| Compound | Case | Method | Remark | log10 k for the surface reaction of the adsorbed reactant (k in s⁻¹, 400 °C) |
|---|---|---|---|---|
| α-cristobalite SiO2(101) surface with 4.9 single silanol groups/nm² | reaction O-ZnCl* + H2O → O-Zn(OH)* + HCl (co-reactant's ligand exchange; following O-H* + ZnCl2 → O-ZnCl* + HCl; the grafted Zn is bonded to one O and one OH of the surface), simulation box cross-sectional area: 1.63 nm2 | transition-state theory on RPBE//r2SCAN+rVV10 | r2SCAN+rVV10 missed its lab check on barriers | 2.4 |